Crystal & Space group & System & Method & Remark & Mean atomic volume [Å3/atom] \\
\hline
FeSi-type RuSi & - & - & MACE-MPA-0 (machine-learned potential) & - & 13.2 \\
Ba6AgIn & P-6m2 & at 1.5 GPa & PBEsol & doubtful & 38.2 \\
trigonal Cd2SSe & P3m1, #156 & - & revTPSS & - & 27.4 \\
K2VAsO6 & Fm-3m & at 9 GPa & CHGNet 0.3.0 (machine-learned potential) & - & 10.8 \\